DFT results

r2SCAN predicts that a crystalline MoZrC2 gate electrode on a-ZrO2, interfacial oxygen 4.5 nm⁻² (remark: a learned potential made the glass; this method failed its lab check) has an effective work function of 3.850 eV.